{"formula": "a free-standing (110) film of 7 cation layers cut from cubic (Fm-3m) HfO2", "case": "bare, held to its symmetry", "xc": "r²SCAN+rVV10", "remark": "not checked against measurements; keeps its phase only while its symmetry is held", "effective coordination number (ECoN) of cation layer 1, counted from the surface (average of the two surfaces)": 5.8, "effective coordination number (ECoN) of cation layer 2, counted from the surface (average of the two surfaces)": 7.7, "effective coordination number (ECoN) of cation layer 3, counted from the surface (average of the two surfaces)": 7.9, "effective coordination number (ECoN) of cation layer 4, counted from the surface (average of the two surfaces)": 8.0}
{"formula": "vacuum-separated ZrO2 (011) slab containing 8 cation layers and constructed from the monoclinic structure (space group P21/c)", "case": "both in-plane lattice parameters strained by -3%, bare faces", "xc": "r²SCAN+rVV10", "remark": "not checked against measurements", "effective coordination number (ECoN) of cation layer 1, counted from the surface (average of the two surfaces)": 5.0, "effective coordination number (ECoN) of cation layer 2, counted from the surface (average of the two surfaces)": 6.1, "effective coordination number (ECoN) of cation layer 3, counted from the surface (average of the two surfaces)": 6.6, "effective coordination number (ECoN) of cation layer 4, counted from the surface (average of the two surfaces)": 6.7}